Simulation summary

amorphous SiO2 with an orthorhombic Hf0.5Zr0.5O2(100) overlayer, O atom (bonded to 2 Hf at 2.02 to 2.37 Å and 1 Zr at 2.05 Å; 4.2 Å from the defect's centre; 2.9 Å into the orthorhombic Hf0.5Zr0.5O2 from the interface) at interstitial H (charge -1; 4.1 Å into the orthorhombic Hf0.5Zr0.5O2 from the interface) in a stack
functional: PBEsol ΔSCF on HSE06 geometries
remark: atoms' shifts narrowly missed their lab check; one small model of the interface; the alloy is an ordered stand-in
core-level O 1s binding-energy shift (relative to the same atom without the defect): -0.04 eV
initial-state part of the O 1s shift (relative to the same atom without the defect): -0.10 eV
final-state (screening) part of the O 1s shift (relative to the same atom without the defect): 0.06 eV

bare C54-TiSi2(001), O atom (in CO; bonded to C, and to Ti of the surface) of reacted CoCp(CO)2 (split into C5H5Co (on Si and Ti), CO (on Ti) and CO (on Si and Ti)), coverage 0.64 per nm²
functional: r2SCAN ΔSCF on r2SCAN+rVV10 geometries
remark: not checked against measurements; the thin slab distorts; the surface is metastable, as it has a lower form; other products may be lower
core-level O 1s binding-energy shift (relative to O bonded to C in gaseous CoCp(CO)2, after adding the adsorbate-free surface's work function): -4.69 eV
initial-state part of the O 1s shift (relative to O bonded to C in gaseous CoCp(CO)2, after adding the adsorbate-free surface's work function): -1.52 eV
final-state (screening) part of the O 1s shift (relative to O bonded to C in gaseous CoCp(CO)2, after adding the adsorbate-free surface's work function): -3.17 eV

a-InGaZnO4 cooled at a rate of 3 × 10¹² K/s, O atom (neighbours Ga at 1.82 Å (which has 4 O), Zn at 1.89 Å (3 O), In at 2.23 Å (6 O); 2.67 Å from the defect) at an O vacancy (charge 0; the missing O was bonded to 1 Ga and 2 Zn; nearest metals Zn at 1.5 Å, Ga at 1.7 Å, Zn at 1.9 Å, Zn at 3.2 Å and Zn at 3.5 Å)
functional: HSE06 ΔSCF on r2SCAN geometries
remark: not checked against measurements; a learned potential made the glass
core-level O 1s binding-energy shift (relative to its element's mean in the defect-free film): -0.23 eV

SiO2 on the polar faces of GaN, O atom (bonded to 1 Si at 1.58 Å and 1 Ga at 1.81 Å with an angle of 133°; 2.9 Å from the defect's centre; 3.2 Å into the amorphous SiO2 from the interface at the N face (000-1) of GaN) at interstitial H (charge -1; 4.0 Å into the amorphous SiO2 from the interface at the N face (000-1) of GaN) in a stack
functional: PBEsol ΔSCF on HSE06 geometries
remark: atoms' shifts narrowly missed their lab check; one small model of the interface; atoms move off their sites; not converged with the cell's size
core-level O 1s binding-energy shift (relative to the same atom without the defect): -0.54 eV
initial-state part of the O 1s shift (relative to the same atom without the defect): -0.69 eV

monoclinic HfO2(010) between Mo(110) electrodes, O atom (bonded to 4 Hf at 2.12 to 2.40 Å; 4.1 Å into the monoclinic HfO2(010) from the electrode's outer plane) in a stack
functional: PBEsol ΔSCF on r2SCAN geometries
remark: atoms' shifts narrowly missed their lab check; one small model of the interface; the shift's zero is unsure by a few tenths of an eV
core-level O 1s binding-energy shift (relative to the mean line 3 to 5.5 Å from the metal in the monoclinic HfO2(010)): -0.05 eV
initial-state part of the O 1s shift (relative to the mean line 3 to 5.5 Å from the metal in the monoclinic HfO2(010)): -0.07 eV
final-state (screening) part of the O 1s shift (relative to the mean line 3 to 5.5 Å from the metal in the monoclinic HfO2(010)): 0.02 eV

GaAs(110), with one OH on each top Ga and one H on each top As, O atom (in ClMoO2; bonded to Mo; one of 2 alike) of the adsorbed product of the step O-H* + MoO2Cl2 → O-MoO2Cl* + HCl, coverage 0.74 per nm²
functional: HSE06 ΔSCF on r2SCAN+rVV10 geometries
remark: not checked against measurements; the surface is metastable, as it has a lower form; the product may have lower forms; less sure, as electrons probably drifted into a level that the hole pulls down
core-level O 1s binding-energy shift (relative to O bonded to Mo in gaseous MoO2Cl2): -2.62 eV

amorphous In-Ga-Zn-O (In:Ga:Zn = 3:1:1), O atom (neighbours Ga at 1.83 Å (which has 4 O), Zn at 1.86 Å (4 O), In at 2.04 Å (5 O); 3.11 Å from the defect) at an O vacancy (charge 0; the missing O was bonded to 1 In and 3 Zn; nearest metals In at 1.2 Å, Zn at 2.0 Å, Zn at 2.4 Å, Zn at 2.8 Å and Zn at 3.3 Å)
functional: r2SCAN ΔSCF
remark: not checked against measurements; a learned potential made the glass
core-level O 1s binding-energy shift (relative to its element's mean in the defect-free film): -0.05 eV

amorphous In-Ga oxide (In:Ga = 1:5), O atom (neighbours Ga at 1.85 Å (which has 4 O), Ga at 1.99 Å (5 O), In at 2.15 Å (6 O); 2.32 Å from the defect) at interstitial H (charge -1; as H on metal; nearest metals Ga at 1.6 Å, Ga at 2.0 Å, Ga at 2.4 Å, In at 3.1 Å and Ga at 3.2 Å)
functional: LAK ΔSCF on r2SCAN geometries
remark: not checked against measurements; a learned potential made the glass; usually not the lowest form at this charge; without the cell's charged background, about 0.2 eV higher per unit of positive charge
core-level O 1s binding-energy shift (relative to its element's mean in the defect-free film): -1.23 eV

Si(100)-(2×1):H,OH with one of each on every dimer and all OH along the same edge of the row, O atom (in O3Ru; bonded to Ru, and to Si of the surface; accepting an H bond from O) of reacted RuO4 (split into O2Ru (on Si) and 2 × O (on Si)), coverage = 0.85/nm2
functional: HSE06 ΔSCF on r2SCAN+rVV10 geometries
remark: not checked against measurements; other products may be lower; less sure, as electrons probably drifted into a level that the hole pulls down
core-level O 1s binding-energy shift (relative to O bonded to Ru in gaseous RuO4): -5.12 eV

amorphous HfO2 on an amorphous SiO2 substrate, O atom (bonded to 3 Hf at 2.08 to 2.13 Å; 2.1 Å from the defect's centre; 5.2 Å into the amorphous HfO2 from the interface) at an O vacancy (charge +2; 5.5 Å into the amorphous HfO2 from the interface) in a stack
functional: PBEsol ΔSCF on HSE06 geometries
remark: atoms' shifts narrowly missed their lab check; one small model of the interface
core-level O 1s binding-energy shift (relative to the mean line inside the amorphous HfO2 without the defect): 0.33 eV
initial-state part of the O 1s shift (relative to the mean line inside the amorphous HfO2 without the defect): 0.38 eV
final-state (screening) part of the O 1s shift (relative to the mean line inside the amorphous HfO2 without the defect): -0.05 eV

amorphous In-Ga oxide (In:Ga = 1:1), O atom (neighbours In at 2.04 Å (which has 6 O), In at 2.14 Å (5 O), In at 2.15 Å (7 O); 3.4 Å from the defect) at an O vacancy (charge 0; the missing O was bonded to 1 In and 2 Ga; nearest metals Ga at 1.4 Å, Ga at 1.6 Å, In at 2.6 Å, In at 3.8 Å and In at 3.9 Å)
functional: LAK ΔSCF on r2SCAN geometries
remark: not checked against measurements; a learned potential made the glass
core-level O 1s binding-energy shift (relative to its element's mean in the defect-free film): -0.65 eV

bixbyite In2O3, complex of a vacant indium site and an interstitial hydrogen atom, charge -2, on the In site with 6 O at 2.13 to 2.23 Å, atom: O with 1 H at 0.99 Å and 3 In at 2.21 to 2.32 Å, 1.0 Å from the defect
functional: HSE06 ΔSCF on r2SCAN geometries
remark: such values missed their lab check
core-level O 1s binding-energy shift (relative to the perfect crystal): 0.78 eV